Computed values

With r2SCAN, we obtain for InNiZrLi [P-43m] a formation energy of -0.27 eV per atom.